Simulation summary

| crystal | symmetry | case | method | remark | result |
|---|---|---|---|---|---|
| iron chromium selenide FeCr2Se4 | C2/m | (110)-oriented surface, thickness t = 13.6 Å | DFT (r2SCAN) | doubtful: it includes the strain energy of another functional's geometry | surface energy 0.62 J/m^2 |
| vanadium cobalt silicide VCo3Si5 | I-4m2 | neutral oxygen interstitial (O_i), 36 atoms per supercell | DFT (r2SCAN) | - | DOS within ~0.4 eV of EF 0.302 states/eV per atom |
| In4Ga4PSb7 | Pm | silicon substituting for gallium (SiGa) (site 1 of 4), substitution level 1/8 | DFT-PBEsol | doubtful | substitution energy 1.12 eV |
| PtGeTe(010) slab | Pca21 | thickness t = 12.6 Å | HISS | - | IP 5.45 eV |
| intermetallic FePtNi2 | I-4m2 | molybdenum substituting for iron (MoFe), x_Mo = 12.5% | DFT-PBEsol | - | cell length a 3.635 Å; c-axis lattice parameter 7.272 Å; mean distance between the dopant and its 12 nearest neighbours 2.582 Å; relative change in volume per atom 0.800 % |
| Rb4Mg2IClBr6 | C2/m | - | evGW0@r2SCAN | - | calculated band gap 5.91 eV |
| VAu3 | P63/mmc | (10-10) surface, 9.9 Å film | MS1 | not the ground state | magnetic moment 0.67 Bohr magnetons per atom |
| In5PAs4 | Imm2 | - | MS0 | doubtful: it includes the strain energy of another functional's geometry | E_form -0.26 eV atom⁻¹ |
| CdIn2GeN4 | I-42m | - | DFT (r2SCAN) | - | atomic volume 14.4 Å^3/atom |
| lead telluride PbTe2 | Pnnm | (001)-oriented surface, thickness t = 11.8 Å | TASK | - | electron affinity (EA) 3.80 eV |
| hafnium aluminum nitride Hf3AlN | Cmcm | cadmium substituting for hafnium (CdHf) (14-fold site), substitution level 1/18 | DFT-PBEsol | - | substitution energy 2.57 eV |
| intermetallic Zr5Rh4Cu(110) slab | P4/mmm | thickness t = 9.3 Å | AM05 | - | calculated band gap 0.00 eV |
| KNa2YBr3Cl3 | P1 | - | SCAN | doubtful: it includes the strain energy of another functional's geometry | energy of mixing ΔE_mix (reference states: KNa2YCl6 and KNa2YBr6, both in space group R3) 1.841 meV/atom |
| Hf2Pt2Se3Te5 | Cm | antimony substituting for tellurium (SbTe) (site 4 of 5), x_Sb = 10% | DFT (LDA) | - | DOS within ~0.4 eV of EF 0.257 states/eV per atom |
| copper indium aluminum oxide Cu4In3AlO8 | P-3m1 | neutral indium monovacancy (VIn) (site 2 of 2), 48 atoms per supercell | TASK | - | total magnetization of the cell 3 Bohr magnetons; maximum local spin moment 0.254 Bohr magnetons |
| PdSi7O16 | P1 | long dopant–dopant distance | DFT-PBEsol | doubtful: the cells may differ in a second way, such as a distortion that only some of them made, so their differences needn't come from the stated change | pairwise interaction energy ΔE_int (positive = repulsive) -0.261 eV |